Simulation summary

Crystal, Case, Theory, Remark, Core-level Zr 3d5/2 binding-energy shift (relative to the substrate's own line) [eV]
fluorinated m-ZrO2(-111) slab with 18.0 F atoms per nm² of surface, surface Zr atom (bonded to 5 F and 4 O; 2.1 Å below the surface's top heavy atom; one of 3 alike), HSE06 ΔSCF on r²SCAN+rVV10 geometries, "its lab check passed, but had no case like this; the surface is metastable, as it has a lower form; less sure for a transition metal in a compound", 1.41